DFT results

tetragonal Pr2Ni2In [P4/mbm] was studied in r2SCAN meta-GGA, where its shear modulus equals 31 GPa and its Young's modulus equals 82 GPa.